Calculations on a free-standing (100) slab of monoclinic (P21/c) ZrO2 with 4 cation layers (pristine surface) with r2SCAN+rVV10 (remark: not checked against measurements) yield a surface stress along the 5.23 Å cell edge (tensile positive) of 0.64 N/m, a surface stress σs perpendicular to the 5.23 Å cell vector (negative if compressive) of -0.64 N/m and an absolute off-diagonal component of the surface stress tensor, with one axis along the 5.23 Å cell edge of 0.00 N/m.